DFT results

Formula & Symmetry & Case & Functional & Result \\
\hline
rhombohedral In2SeTe & #160 & - & PBE+D3(BJ) & lattice parameter a 4.176 Å; cell length c 25.35 Å; crystallographic density Dx 5.676 g/cm3; average nearest-neighbor distance ⟨dNN⟩ 2.748 Å \\
monoclinic GeSiSn & #8 & (100) plane strained biaxially by +1.6% & GGA-PBE & lattice parameter a 15.54 Å; b-axis lattice constant 4.233 Å; cell length c 10.24 Å; crystallographic density Dx 4.509 g/cm3; average nearest-neighbor distance ⟨dNN⟩ 2.532 Å; min. Sn–1NN distance 2.597 Å \\
cubic As12Fe4Ho & #204 & - & GGA-PBE & lattice parameter a 8.331 Å \\
trigonal C2SiTi & #156 & (0001) plane strained biaxially by -1% & DFT-LDA & lattice parameter a 3.120 Å; cell length c 15.87 Å; crystallographic density Dx 3.722 g/cm3; average nearest-neighbor distance ⟨dNN⟩ 1.911 Å; min. Ti–1NN distance 1.950 Å; maximum first-shell bond length around titanium 2.056 Å \\